Computed values

- 4H-carborundum, boron at an interstitial site, in the lowest-lying minimum on its diffusion path: PBEsol (remark: not checked against measurements) relaxation volume (charge state +1, electron reservoir at the VBM) 2.7 Å³, relaxation volume of the defect with charge +1, electron chemical potential at the CBM 2.9 Å³
- monoclinic hafnium dioxide, hydrogen–carbon complex (H_i–C_O), ground-state configuration in each charge state: r2SCAN (remark: not checked against measurements) relaxation volume (charge state +1, electron reservoir at the VBM) 2.2 Å³, relaxation volume of the defect with charge +1, electron chemical potential at the CBM 3.1 Å³, change in formation energy per unit tensile biaxial strain in the (001) plane for charge state +1 with the Fermi level at the valence band maximum -110 meV/%, strain coefficient of the formation energy for uniaxial stress along [100], tension positive, charge state q = +1, EF = VBM -7 meV/%
- Si (elemental silicon), manganese at a substitutional site, ground-state configuration in each charge state: DD-r2SCAN Ω_rel at q = 0 4.3 Å³, biaxial strain coefficient of the defect formation energy ((001) plane, tensile positive), lowest value over all orientations, charge state 0 -77 meV/%, biaxial strain coefficient of the defect formation energy ((001) plane, tensile positive), highest value over all orientations, charge state 0 53 meV/%, dE_f/dε for uniaxial stress ∥ [110] (ε > 0 in tension, q = 0, min. over orientations) -36 meV/%, strain derivative of the defect formation energy for uniaxial stress along [110] (tensile strain positive), charge state 0, maximum over defect orientations 25 meV/%